{"compound": "LiScPtAl", "space_group": "F-43m", "method": "DFT-r2SCAN", "L* (CIELAB colour)": 74, "a*": -10, "b* value": -1, "chroma in the CIE L*a*b* colour space": 10}
{"compound": "Zr3BBi", "space_group": "Cmcm", "method": "DFT-r2SCAN", "L* (CIELAB colour)": 74, "a*": 3, "b* value": 2, "chroma in the CIE L*a*b* colour space": 4}
{"compound": "SrIr4Bi12", "space_group": "Im-3", "method": "r2SCAN+rVV10", "L* (CIELAB colour)": 81, "a*": 0.00, "b* value": 0.00, "chroma in the CIE L*a*b* colour space": 0.00}
{"compound": "Y4PS3", "space_group": "I4/mmm", "method": "DFT-r2SCAN", "L* (CIELAB colour)": 72, "a*": 26, "b* value": 64, "chroma in the CIE L*a*b* colour space": 69}
{"compound": "ScIr2Si", "space_group": "Cmcm", "method": "DFT-r2SCAN", "L* (CIELAB colour)": 75, "a*": -4, "b* value": -2, "chroma in the CIE L*a*b* colour space": 4}
{"compound": "HfRuGa2", "space_group": "P21/m", "method": "DFT-r2SCAN", "L* (CIELAB colour)": 76, "a*": -1, "b* value": 2, "chroma in the CIE L*a*b* colour space": 2}
{"compound": "BaPt2Ga3", "space_group": "Cmcm", "method": "DFT-r2SCAN", "L* (CIELAB colour)": 79, "a*": -3, "b* value": 6, "chroma in the CIE L*a*b* colour space": 7}
{"compound": "MoFeSi", "space_group": "F-43m", "method": "DFT-r2SCAN", "L* (CIELAB colour)": 82, "a*": 4, "b* value": 6, "chroma in the CIE L*a*b* colour space": 7}
{"compound": "ZrSnPo", "space_group": "P4/nmm", "method": "r2SCAN+rVV10", "L* (CIELAB colour)": 76, "a*": 2, "b* value": 1, "chroma in the CIE L*a*b* colour space": 2}
{"compound": "Pd6GaAl2", "space_group": "P42/mnm", "method": "DFT-r2SCAN", "L* (CIELAB colour)": 79, "a*": 2, "b* value": 5, "chroma in the CIE L*a*b* colour space": 5}
{"compound": "Ti5TaRu4", "space_group": "P4/mmm", "method": "DFT-r2SCAN", "L* (CIELAB colour)": 81, "a*": 0.00, "b* value": -1, "chroma in the CIE L*a*b* colour space": 1}
{"compound": "Ti6PdPt", "space_group": "Pm-3", "method": "DFT-r2SCAN", "L* (CIELAB colour)": 83, "a*": -2, "b* value": 13, "chroma in the CIE L*a*b* colour space": 13}
{"compound": "HfNiAl3", "space_group": "Pnma", "method": "DFT-r2SCAN", "L* (CIELAB colour)": 77, "a*": 2, "b* value": -1, "chroma in the CIE L*a*b* colour space": 2}
{"compound": "Tl8Bi", "space_group": "I4/mmm", "method": "DFT-r2SCAN", "L* (CIELAB colour)": 88, "a*": 1, "b* value": 0.00, "chroma in the CIE L*a*b* colour space": 1}
{"compound": "DyCd3", "space_group": "Cmcm", "method": "DFT-r2SCAN", "L* (CIELAB colour)": 81, "a*": 1, "b* value": 6, "chroma in the CIE L*a*b* colour space": 6}
{"compound": "Rh2AuZn8", "space_group": "C2/m", "method": "DFT-r2SCAN", "L* (CIELAB colour)": 79, "a*": 1, "b* value": 6, "chroma in the CIE L*a*b* colour space": 6}
{"compound": "HoNiGe3", "space_group": "Cmmm", "method": "DFT-r2SCAN", "L* (CIELAB colour)": 79, "a*": 0.00, "b* value": 4, "chroma in the CIE L*a*b* colour space": 4}
{"compound": "Ag4Te2Se", "space_group": "C2/m", "method": "DFT-r2SCAN", "L* (CIELAB colour)": 70, "a*": -1, "b* value": 5, "chroma in the CIE L*a*b* colour space": 5}
{"compound": "Ti4In2BN", "space_group": "P-3m1", "method": "DFT-r2SCAN", "L* (CIELAB colour)": 77, "a*": 0.00, "b* value": 2, "chroma in the CIE L*a*b* colour space": 2}
{"compound": "YbC6", "space_group": "P63/mmc", "method": "DFT-r2SCAN", "L* (CIELAB colour)": 84, "a*": 3, "b* value": 9, "chroma in the CIE L*a*b* colour space": 9}
{"compound": "Zr5Al3N", "space_group": "P63/mcm", "method": "DFT-r2SCAN", "L* (CIELAB colour)": 77, "a*": 1, "b* value": 3, "chroma in the CIE L*a*b* colour space": 3}
{"compound": "TiMoP", "space_group": "P-62m", "method": "DFT-r2SCAN", "L* (CIELAB colour)": 81, "a*": 1, "b* value": 3, "chroma in the CIE L*a*b* colour space": 3}
{"compound": "AuGa", "space_group": "I4/mcm", "method": "DFT-r2SCAN", "L* (CIELAB colour)": 81, "a*": -5, "b* value": -3, "chroma in the CIE L*a*b* colour space": 6}
{"compound": "TiNbMn", "space_group": "I4mm", "method": "DFT-r2SCAN", "L* (CIELAB colour)": 83, "a*": -1, "b* value": 0.00, "chroma in the CIE L*a*b* colour space": 1}